Simulation summary

[r²SCAN] normal spinel dimagnesium titanate (space group No. 227): electronic contribution to the dielectric constant = 3.56, ionic dielectric constant = 6.01, refr. index = 1.89, refractive index anisotropy (Δn) = 0.000, normal-incidence reflectivity from ε_∞ = 0.094, electronic polarizability α_e = 8.08 Å³ per formula unit; vs observed: refractive index = 1.959 (cubic, at 589 nm)
[HSE06] CsMnI3 (space group P63/mmc): electronic contribution to the dielectric constant = 3.78, refr. index = 1.94, refractive index anisotropy (Δn) = 0.049, normal-incidence reflectivity from ε_∞ = 0.103, electronic polarizability α_e = 22.8 Å³ per formula unit
[HSE06] Pb2YSbO6 (space group C2/c): electronic contribution to the dielectric constant = 4.85, refr. index = 2.20, refractive index anisotropy (Δn) = 0.021, normal-incidence reflectivity from ε_∞ = 0.141, electronic polarizability α_e = 19.4 Å³ per formula unit
[r²SCAN] Ca6Si2O (space group No. 225) (remark: has imaginary modes): electronic contribution to the dielectric constant = 15.4, refr. index = 3.93, refractive index anisotropy (Δn) = 0.000, normal-incidence reflectivity from ε_∞ = 0.353, electronic polarizability α_e = 42.9 Å³ per formula unit, maximum polar-mode LO frequency ω_LO = 386 1/cm
[HSE06] CaZnO2 (space group No. 62): electronic contribution to the dielectric constant = 3.74, refr. index = 1.93, refractive index anisotropy (Δn) = 0.016, normal-incidence reflectivity from ε_∞ = 0.101, electronic polarizability α_e = 5.42 Å³ per formula unit
[r²SCAN and r²SCAN+rVV10] alpha-hydrogen iodate: electronic contribution to the dielectric constant = 4.08, ionic dielectric constant = 5.39, refr. index = 2.02, refractive index anisotropy (Δn) = 0.172, normal-incidence reflectivity from ε_∞ = 0.114, electronic polarizability α_e = 7.23 Å³ per formula unit; vs observed: refractive index = 1.9 (α), size of the birefringence = 0.1371 (α, single crystal, at 1064 nm)
[r²SCAN] AlNb3(PO4)6 (space group No. 146): electronic contribution to the dielectric constant = 3.23, ionic dielectric constant = 7.25, refr. index = 1.80, refractive index anisotropy (Δn) = 0.039, normal-incidence reflectivity from ε_∞ = 0.081, electronic polarizability α_e = 47.9 Å³ per formula unit
[r²SCAN] CuAlSnS4 (space group No. 74): electronic contribution to the dielectric constant = 8.07, ionic dielectric constant = 4.60, refr. index = 2.84, refractive index anisotropy (Δn) = 0.098, normal-incidence reflectivity from ε_∞ = 0.230, electronic polarizability α_e = 22.3 Å³ per formula unit
[r²SCAN and r²SCAN+rVV10] Ba5As4 (space group No. 64): electronic contribution to the dielectric constant = 8.88, ionic dielectric constant = 11.9, refr. index = 2.98, refractive index anisotropy (Δn) = 0.053, normal-incidence reflectivity from ε_∞ = 0.247, electronic polarizability α_e = 53.6 Å³ per formula unit
[HSE06] Sr4RhO6 (space group No. 167): electronic contribution to the dielectric constant = 4.36, refr. index = 2.09, refractive index anisotropy (Δn) = 0.029, normal-incidence reflectivity from ε_∞ = 0.124, electronic polarizability α_e = 20.4 Å³ per formula unit
[HSE06] manganese dinitrate (Mn(NO3)2) (space group No. 205): electronic contribution to the dielectric constant = 2.53, refr. index = 1.59, refractive index anisotropy (Δn) = 0.000, normal-incidence reflectivity from ε_∞ = 0.052, electronic polarizability α_e = 9.08 Å³ per formula unit
[r²SCAN and r²SCAN+rVV10] antifluorite Rb2O (space group Fm-3m): electronic contribution to the dielectric constant = 3.25, ionic dielectric constant = 5.59, refr. index = 1.80, refractive index anisotropy (Δn) = 0.000, normal-incidence reflectivity from ε_∞ = 0.082, electronic polarizability α_e = 7.66 Å³ per formula unit